1. C2SiTa3 in P6_3/mmc, #194: PBEsol density of states within about 0.4 eV of the Fermi energy 0.439 states/eV per atom
2. Ca2Y2CAs2 in P-6m2, neutral H interstitial, 28-atom cell: PBEsol (remark: doubtful: the average over energy may be far from the value at the Fermi level itself, and can even change the other way) density of states within about 0.4 eV of the Fermi energy 0.184 states/eV per atom
3. Hg3Li in P6_3/mmc, #194, point defect Ag_Li, 1/6 substitution: LDA density of states within about 0.4 eV of the Fermi energy 0.265 states/eV per atom
4. TaNb3N4 in Pmm2, neutral Nb vacancy (site 3 of 3), 32-atom cell: r2SCAN density of states within about 0.4 eV of the Fermi energy 0.246 states/eV per atom
5. heazlewoodite (nickel subsulphide), point defect Cl_S, -3% equibiaxial strain parallel to (0001), Cl doping level 25%: PBE density of states within about 0.4 eV of the Fermi energy 0.649 states/eV per atom
6. As2BaOTi2 in P4/mmm, #123: PBEsol density of states within about 0.4 eV of the Fermi energy 0.594 states/eV per atom
7. CoNiSi2 in Pmn2_1, #31, point defect Sb_Si (site 2 of 2), -1.5% biaxial strain in the (100) plane (indexed on the ordered cell), 25% Sb doping: LDA density of states within about 0.4 eV of the Fermi energy 0.326 states/eV per atom
8. CGe2Si in Cm, #8: GFN1-xTB (tight binding) density of states within about 0.4 eV of the Fermi energy 0.070 states/eV per atom
9. TiHf2C2N in I4mm: r2SCAN density of states within about 0.4 eV of the Fermi energy 0.224 states/eV per atom
10. ordered Sn0.5Ge0.25Si0.25 in P3m1, #156, point defect V_Si^× (next to 1 Ge and 3 Sn), 32-atom supercell: LDA density of states within about 0.4 eV of the Fermi energy 0.231 states/eV per atom
11. Al8Co3 in C2/m, #12: r2SCAN density of states within about 0.4 eV of the Fermi energy 0.359 states/eV per atom
12. Y2Al3SnSi in Cm, Sb substituting for Sn, 1 in 4: PBE density of states within about 0.4 eV of the Fermi energy 0.277 states/eV per atom
13. Al5Co2 in P6_3/mmc, #194: PBEsol (remark: doubtful: the average over energy may be far from the value at the Fermi level itself, and can even change the other way) density of states within about 0.4 eV of the Fermi energy 0.288 states/eV per atom
14. Sr2Sc2CAs2 in P-6m2, N substituting for C, 1 in 4: LDA density of states within about 0.4 eV of the Fermi energy 0.360 states/eV per atom
15. L10 CuNi in P4/mmm, #123, point defect Ni_Cu^×, 32-atom supercell: PBEsol (remark: doubtful) density of states within about 0.4 eV of the Fermi energy 1.147 states/eV per atom, spin polarisation near the Fermi level -19.44 %, total spin magnetic moment of the cell 3.104 μ_B
16. rock-salt ZrC in Fm-3m, N substituting for C, 1 in 16: rev-vdW-DF2 density of states within about 0.4 eV of the Fermi energy 0.163 states/eV per atom
17. Cu4KSe3 in P4/mmm, #123, point defect V_Cu^×, 32-atom supercell: r2SCAN density of states within about 0.4 eV of the Fermi energy 0.538 states/eV per atom
18. SSeTi in P-3m1, #164: PBE+D3(BJ) density of states within about 0.4 eV of the Fermi energy 0.285 states/eV per atom
19. ZrSnS2TeSe, sheet: r2SCAN (remark: doubtful) density of states within about 0.4 eV of the Fermi energy 0.185 states/eV per atom
20. NiTh in Pnma, #62: r2SCAN density of states within about 0.4 eV of the Fermi energy 0.845 states/eV per atom
21. S2SeSn2Te in P1, #1, point defect V_Se^× (site 1 of 2), 24-atom supercell: rVV10 density of states within about 0.4 eV of the Fermi energy 0.333 states/eV per atom
22. MoW2N3 in R32: PBE density of states within about 0.4 eV of the Fermi energy 0.552 states/eV per atom, Hill shear modulus 168.8 GPa, VRH Young's modulus 438.8 GPa, C11 626.5 GPa, C12 181.2 GPa, C13 248.1 GPa
23. Ge5C in P-1, neutral C vacancy, 24-atom cell: PBE density of states within about 0.4 eV of the Fermi energy 0.195 states/eV per atom
24. Ge2Ni3PdSi2 in Pm, #6: r2SCAN density of states within about 0.4 eV of the Fermi energy 0.283 states/eV per atom
25. NbS2Te2W in P-6m2, #187, point defect V_S^×, 24-atom supercell: PBE+D3(BJ) (remark: doubtful) density of states within about 0.4 eV of the Fermi energy 0.400 states/eV per atom
26. Fe2Pt3Ni3 in P-4m2, under -2% of biaxial strain in the (001) plane: PBEsol density of states within about 0.4 eV of the Fermi energy 0.959 states/eV per atom, spin polarisation near the Fermi level -44.69 %, highest spin moment of any atom 3.002 μ_B
27. Al2Ga2N3P in Pmm2, #25, point defect Al_Ga^× (next to 4 N), 32-atom supercell: PBE density of states within about 0.4 eV of the Fermi energy 0.042 states/eV per atom
28. MoNbS4 in P-6m2, #187, point defect V_S^× (next to 3 Nb), 24-atom supercell: PBE+D3(BJ) density of states within about 0.4 eV of the Fermi energy 0.273 states/eV per atom
29. Hf2N4NbTa in P-6m2, #187: r2SCAN density of states within about 0.4 eV of the Fermi energy 0.342 states/eV per atom
30. GeMoSi5W2 in Fmm2, #42, point defect Ge_W^×, 27-atom supercell: LDA density of states within about 0.4 eV of the Fermi energy 0.247 states/eV per atom
31. CGeSi4 in Imm2, #44, point defect H_i^×, 30-atom supercell: PBEsol density of states within about 0.4 eV of the Fermi energy 0.127 states/eV per atom
32. BrHg2P in R3m, #160: PBE density of states within about 0.4 eV of the Fermi energy 0.115 states/eV per atom